- Hg1 K2 Se1 Te1 (space group #11), substitutional antimony impurity at the selenium site (Sb_Se), sublattice concentration 1/6: DFT (LDA) net spin moment of the cell 1 μB, largest spin moment on one atom 0.766 μB
- Mo1 Nb2 (001) (space group #139), 4.9 Å thick film: MS-B86bl work function 3.42 eV
- S1 Se4 Te3 Zn8 (space group #160): SevenNet-0+D3(BJ) (machine-learned potential) shear modulus (Hill average) 15.72 GPa, Young's modulus (Hill average) 43.33 GPa, elastic constant C11 86.01 GPa, elastic constant C12 49.46 GPa, elastic constant C13 43.11 GPa, elastic constant C33 90.03 GPa
- Cl1 N3 Pb1 (space group #11), substitutional sulfur impurity at the chlorine site (S_Cl), sublattice concentration 1/6: DD-r2SCANH (remark: doubtful) net spin moment of the cell 1 μB
- Ir1 Pt1 Si2 Sr2 (space group #115): DFT (PBEsol) (remark: doubtful: the cell and its end members may not have kept one structure) energy of mixing from SrIrSi and SrPtSi in the P4/nmm structure -8.050 meV/atom
- Hf2TiTe6 (space group R-3): DFT (PBEsol) density of states within about 0.2 eV of the Fermi level 0.419 states/eV per atom
- Ag1 Au2 Sn1 (space group #36): PET-OMat-S (machine-learned potential) energy of formation -0.05 eV per atom
- Nb2 Ta6 Ti1 (0001) (space group #164), 17.0 Å thick film: DFT (PBEsol) surface energy 2.84 J/m²